Simulation summary

[transition-state theory on HSE06-D3(BJ)//r2SCAN+rVV10] α-cristobalite SiO2(101) with 4.9 Q3 silanols (single Si-OH) per nm², reaction O-H* + Co(EtCp)2 → O-Co(EtCp)* + EtCpH (first ligand exchange), 1.63 nm² cell (remark: r2SCAN+rVV10 missed its lab check on barriers; a spin crossing wasn't calculated; its electronic state is in doubt): log10[k(100 °C)/s⁻¹], starting from the adsorbed state = -3.0, log10[k(200 °C)/s⁻¹], starting from the adsorbed state = 0.3, log10[k(300 °C)/s⁻¹], starting from the adsorbed state = 2.5, log10[k(400 °C)/s⁻¹], starting from the adsorbed state = 4.0
[r2SCAN meta-GGA] a-InGaZnO (In:Ga:Zn = 3:2:1), O atom (of a hydroxyl; neighbours In at 2.16 Å (which has 6 O), In at 2.30 Å (5 O), In at 2.37 Å (6 O); H at 0.979 Å; 0.98 Å from the defect) at interstitial H (charge +1; as a hydroxyl; nearest metals In at 2.5 Å, In at 2.5 Å, In at 2.6 Å, In at 3.1 Å and Ga at 3.3 Å) (remark: such values missed their lab check; a learned potential made the glass): C_Q (e²qQ/h) of ¹⁷O = -5.11 MHz, ηQ = 0.28
[PBEsol on HSE06 geometries] wurtzite gallium nitride, F(N)-Ca(Ga), charge 0, spin 1/2, about C1 symmetry, nucleus: Ga with 4 N at 1.93 to 1.95 Å, 3.12 Å from the atom with the most spin (remark: this charge is never the stable one): ⁶⁹Ga quadrupolar coupling constant CQ = 2.53 MHz, atomic spin population (Voronoi partitioning) = 0.013 electrons
[transition-state theory on RPBE//r2SCAN+rVV10] bare ZnS(110) of the F4̄3m zinc-blende polymorph, etch step CH3Cl(g) → CH3 (on 1 S) + Cl (on 1 Zn) (CH3Cl breaking its C-Cl bond), 1.22 nm² cell (remark: not checked against measurements): common logarithm of the reaction frequency per free site in s⁻¹ at 25 °C, gas supplied at 1 Torr = -18.8, common logarithm of the reaction frequency per free site in s⁻¹ at 250 °C, gas supplied at 1 Torr = -9.9, common logarithm of the reaction frequency per free site in s⁻¹ at 600 °C, gas supplied at 1 Torr = -5.0
[HSE06 hybrid DFT] w-aluminum nitride, V(Al)-Si(Al), net spin 2 μB at charge 0 and 1 μB at charge -1 (remark: such values missed their lab check): photoluminescence linewidth at 0 K for recombination of a valence-band hole with the defect in charge state -1 = 0.46 eV
[r2SCAN meta-GGA] amorphous oxide of In and Zn in the atomic ratio 1:3, O atom (bonded to 3 In and 1 Zn; 3.77 Å from the defect) at an O vacancy with one H 3.4 Å away (charge -1; as H on metal; the missing O was bonded to 3 In and 1 Zn; the metals nearest to the vacant site are In at 1.7 Å, Zn at 2.0 Å, Zn at 2.2 Å, Zn at 2.7 Å and Zn at 3.0 Å) (remark: such values missed their lab check; a learned potential made the glass; it may ionize in a larger cell; metals trap two of the electrons, and in HSE06 such forms are almost never as stable as charge +1; the sign means little, as η is near 1): C_Q (e²qQ/h) of ¹⁷O = -3.80 MHz, ηQ = 0.97
[BEEF-vdW on rev-vdW-DF2 geometries] hydroxylated (1-102) surface of α-Al2O3, with 4.1 terminal and 4.1 bridging OH per square nanometre, ordered monolayer of the aminosilane C22H49NSi (O-H* + R-SiMe2(NMe2) → O-SiMe2R* + HNMe2, R = octadecyl), 2.74 molecules per nm², 2 per cell (remark: this kind of calculation missed its lab check; such changes were mostly too negative): work function change upon coating (vacuum level shift, no band bending) = 0.15 eV
[HSE06 ΔSCF on r2SCAN geometries] amorphous oxide of Ga and Zn in the atomic ratio 1:2, metal atom (of those within 4 Å) whose 1s level changes most at interstitial H (charge +1) (remark: not checked against measurements; a learned potential made the glass; without the cell's charged background, about 0.2 eV higher per unit of positive charge; some sites include a lasting rearrangement of the glass): mean Zn 2p core-level binding-energy shift over 17 Zn sites (relative to the Zn mean in the defect-free film) = 0.26 eV, Zn 2p XPS binding-energy shift from the element's average in the defect-free film (lowest of 17 sites occupied by Zn) = -0.41 eV, XPS binding-energy shift of Zn 2p from the zinc average in the defect-free film (highest value among 17 sites where the probed atom is Zn) = 1.12 eV